the gas-phase abstraction Sc(acac)3 + CH3 → Sc(CH3C(O)CHC(CH2)O)(acac)2 + CH4 (acac: acetylacetonate) was studied in transition-state theory with Eckart tunneling on ωB97M-V//ωB97X-D3(BJ) (remark: not checked against measurements), where its base-10 logarithm of the limiting high-pressure rate constant k∞ in cm³ molecule⁻¹ s⁻¹ at 100 °C equals -17.9, its base-10 logarithm of the limiting high-pressure rate constant k∞ in cm³ molecule⁻¹ s⁻¹ at 200 °C equals -17.1, its base-10 logarithm of the limiting high-pressure rate constant k∞ in cm³ molecule⁻¹ s⁻¹ at 300 °C equals -16.4 and its base-10 logarithm of the limiting high-pressure rate constant k∞ in cm³ molecule⁻¹ s⁻¹ at 400 °C equals -15.9. The etch step *Ga + *OH + HCl(g) + H2O(g) → *Ga-Cl + H2O(g) + H2O(g) (HCl turning OH into H2O, with H2O as the proton's relay) on GaAs (110) slab with every top Ga bonded to one OH and every top As to one H (1.35 nm² slab cell) was studied in rev-vdW-DF2//r²SCAN+rVV10 (remark: not checked against measurements; a higher saddle may lie on the way; a lower path may exist; the saddle covers only a later part of the step; the saddle may be that of another motion; the surface is metastable, as it has a lower form), where its activation barrier relative to the initial state equals 0.32 eV and its relative energy of the transition state, with the separated reactants as zero equals -1.15 eV. Within HISS, the O_i-Zn_Si complex in Si (M_tot = 1 μ_B at q = -1, M_tot = 0 μ_B at q = -2) (remark: the pair isn't bound at some charges) is found to have a mass-weighted atomic displacement between the relaxed -1 and -2 charge states of 3.93 amu^½ Å and a max. atomic displacement, -1/-2 of 0.76 Å. Within ωB97M-V//ωB97X-D3(BJ), the prereaction complex for the ligand exchange Si(CH3)2(OCH3)2(g) + Al(CH3)3(g) → Si(CH3)3(OCH3)(g) + Al(CH3O)(CH3)2(g) (singlet state) (remark: not checked against measurements) is found to have a H − H(separated reactants) at 298 K of -83.7 kJ/mol. Within LAK on r²SCAN geometries, a Ga atom (with a share of the trapped electrons; neighbours O at 1.87, 1.90 and 1.93 Å; nearest metal Ga at 2.46 Å; 3.48 Å from the defect) at an O vacancy holding one H (charge -1; as H on metal; the missing O was bonded to 2 Ga and 1 Zn; nearest metals Ga at 1.6 Å, Zn at 1.8 Å, Ga at 3.1 Å, Zn at 3.4 Å and Ga at 3.5 Å) in amorphous GaZnO_x (Ga/Zn = 2/1) (remark: such values missed their lab check; a learned potential made the glass; metals trap two of the electrons) is found to have a C_Q (e²qQ/h) of ⁷¹Ga of -26.0 MHz and an EFG tensor asymmetry of 0.72. Within HSE06 ΔSCF on r²SCAN+rVV10 geometries, an N atom (in NH4, which has no bond to the surface; bonded to 4 H; donating 3 H bonds to O) of reacted NH3 (turned into NH4 (with H from the slab, with no bond to the surface)) on AlN(0001), with OH on three in four of the top Al atoms and H2O on the rest (coverage 1.00 per nm²) (remark: not checked against measurements; the slab has an unscreened polarization field; the surface is metastable, as it has a lower form; other products may be lower) is found to have a N 1s core-level shift with respect to N bound to 3 H atoms in gaseous NH3 of 0.59 eV. Within r²SCAN on HSE06 geometries, the Nb_Zr defect in monoclinic ZrO2 [P21/c, No. 14] (charge 0, spin 1/2, about C1 symmetry, nucleus: O with 1 Nb at 2.00 Å and 2 Zr at 2.10 to 2.15 Å, 2.0 Å from the atom with the most spin) (remark: the sign means little, as η is near 1) is found to have a ¹⁷O quadrupolar coupling constant CQ of 1.52 MHz. Within LC-ωPBE-D3(BJ)/SMD//B3LYP-D4, Si-O bond rupture in the Si(CH2CH2CF3)(OH)2-OSiH3 model cluster by water in aqueous solution, representing a low-k film or a silane monolayer (microsolvated by 3 additional waters, in pure water, associative channel) (remark: this method missed its lab check) is found to have a Gibbs free energy barrier at 25 °C (largest rise from the reactants or any preceding minimum) of 104.5 kJ/mol and a log10 of the per-bond transition state theory rate in s⁻¹ at 25 °C in pure H2O of -5.5. extra Ga atom at an interstitial site near the amorphous HfO2/amorphous In3GaZn2O8 interface (3.5 Å into the amorphous HfO2 from interface 1, bonded to 5 O at charge +3, bonded to 1 Hf + 3 O at charge +1) was studied in TASK (remark: one site in one model; not converged with the cell's size; the same calculation in HSE06 missed its lab check), where its U_eff (q = +2) equals -0.98 eV. The reaction Si-O + CH3OH → Si-OCH3 + H-O of one molecule with one Si-O bond in amorphous HfSiO4 network (at one 1.62 Å bond chosen for a low-energy saddle point, where the Si under attack has 4 O neighbours and the leaving O has 1 Si and 2 Hf, its other bonds lying at 93° and 171° to this one) was studied in r²SCAN+rVV10 (remark: barely checked against measurements; a learned potential made the glass; other bonds change too; probably about 0.2 eV too low, to judge by coupled cluster on molecules; the search is unsure in glasses with a metal; the highest of 2 saddles; the attacked bond doesn't fully break; a higher saddle may lie on the way), where its TS energy (relative to the isolated molecule and bare glass) equals 0.57 eV. HCOOH/Rh(211) (methylcyclopentadienyl precoverage 1.7 nm⁻²) (slab cell with a surface area of 1.78 nm²) was studied in r²SCAN+rVV10//rev-vdW-DF2 (remark: the same calculation in rev-vdW-DF2 missed its lab check on clean surfaces; the layer has a lower arrangement that the search missed; the slab's lower magnetic state isn't used), where its adsorption energy E_ads (negative = bound) equals -1.20 eV. Within r2SCAN, the Fe_i defect in RhSi [Pnma, No. 62] (remark: not checked against measurements) is found to have a Fe defect formation energy (reference: elemental bulk Fe) of 2.27 eV. Within harmonic transition-state theory on r²SCAN+rVV10//rev-vdW-DF2, Si2H6(ads) → SiH3SiH2(ads) + H(ads) on WSi2(112) (tetragonal, Si termination, Cl precoverage 8.0 nm⁻²) (slab cell with a surface area of 1.24 nm²) (remark: the same calculation in rev-vdW-DF2 missed its lab check on clean surfaces' barriers; the layer has a lower arrangement that the search missed; the saddle has no imaginary mode on a rigid slab; the surface itself rearranges; may include a further rebuilding of the surface; any barrier to entering the layer is left out) is found to have a log10 of the reactive sticking coefficient at 300 °C, neglecting site blocking by the layer of -6.6. Within rev-vdW-DF2//r²SCAN+rVV10, a neutral Y atom on Al's site in H-covered AlN(0001) surface (H on three of every four top atoms, 1.00 nm² cell) (remark: r2SCAN+rVV10 missed its lab check; includes a rearrangement of the surface) is found to have a segregation energy from the fifth atomic layer to the top atomic layer (a covered site) (negative if favourable) of -2.55 eV, a segregation energy from the fifth atomic layer to the top atomic layer (a threefold site) (negative if favourable) of -2.53 eV and a segregation energy from the fifth atomic layer to the third atomic layer, negative if favourable of 0.05 eV. Within LAK on r²SCAN geometries, an O atom (bonded to 2 Ga and 1 Zn; 3.92 Å from the defect) at an O vacancy with one H 2.2 Å away (charge -1; as H on metal; the missing O was bonded to 2 Ga and 1 Zn; the metals nearest to the vacant site are Ga at 1.4 Å, Ga at 1.6 Å, Zn at 2.4 Å, Ga at 2.7 Å and Zn at 3.1 Å) in amorphous GaZnO_x (Ga/Zn = 5/1) (remark: such values missed their lab check; a learned potential made the glass; metals trap two of the electrons) is found to have a ¹⁷O quadrupolar coupling constant C_Q of 5.47 MHz. the gas-phase ligand exchange MoCp(CO)2(NO) + Al(CH3)3 → Mo(CH3)(CO)2(NO) + Al(CH3)2Cp was studied in transition-state theory with Eckart tunneling on PW6B95-D3(BJ)//ωB97X-D3(BJ) (ωB97X-V for some structures) (remark: not checked against measurements), where its base-10 logarithm of the limiting high-pressure rate constant k∞ in cm³ molecule⁻¹ s⁻¹ at 100 °C equals -42.1, its base-10 logarithm of the limiting high-pressure rate constant k∞ in cm³ molecule⁻¹ s⁻¹ at 200 °C equals -36.5, its base-10 logarithm of the limiting high-pressure rate constant k∞ in cm³ molecule⁻¹ s⁻¹ at 300 °C equals -32.8 and its base-10 logarithm of the limiting high-pressure rate constant k∞ in cm³ molecule⁻¹ s⁻¹ at 400 °C equals -30.1.